## Mo₃Nb₅ (P4/mmm)
r2SCAN results
E_form: -0.12 eV per atom

## GaIn₅Mg₄ (P4/mmm), cadmium substituting for gallium, site fraction 1/4
r2SCAN results
DOS within ~0.4 eV of E_F: 0.345 states/eV per atom

## Al₂Ag₂SSe₃ (C2)
MACE-MPA-0 (machine-learned potential) results
Voigt–Reuss–Hill shear modulus: 16.44 GPa
aggregate Young's modulus Y (VRH): 44.60 GPa
ν_VRH: 0.356
longitudinal wave velocity of the polycrystalline aggregate: 4.018 km s⁻¹
transverse elastic wave velocity in the polycrystal: 1.897 km s⁻¹
θ_D^el: 218.9 K

## FeRuCrGe (R3m), neutral vacancy on the ruthenium sublattice, cell size N_atoms = 32
rVV10 results
calculated HOMO-LUMO gap: 0.000 eV

## La₆P₅S(010) surface (C2/m), 12.6 Å thick layer
r2SCAN results
surface energy per unit area: 1.41 J/m^2

## MgCdSe2 (R-3m)
PBEsol results
volume: 21.3 Å^3/atom

## Mo₄TiS₈Se₂, 2D form
HSEsol results
remark: doubtful
ionization potential: 6.02 eV

## Sr2AlNbO6 (Fm-3m), Au substituting for Al, 1 in 4
LDA results
remark: doubtful: it includes the strain energy of another functional's geometry
ΔE_sub: 10.38 eV

## La3Rh2In3 (C2/m), (010) surface, 9.6 Å film
HSEsol results
remark: doubtful: it includes the strain energy of another functional's geometry
surface energy per unit area: 1.27 J/m^2

## SnPb₃TeSSe₂ (C2/m)
r2SCAN results
remark: doubtful: the cell and its end members may not have kept one structure
ΔH_mix relative to Pb₃SnS₂Se₂ (R3̄m) and Pb₃SnTe₂Se₂ (R3̄m): 24.72 meV/atom

## Al₂Ga₄P₃As₃ (P4̄m2), tin substituting for gallium (site 1 of 2), site fraction 1/16
TM results
remark: doubtful: it includes the strain energy of another functional's geometry
ΔE_sub: 1.56 eV

## InV₄C₂As (P6̄m2)
r2SCAN results
DOS within ~0.4 eV of E_F: 0.605 states/eV per atom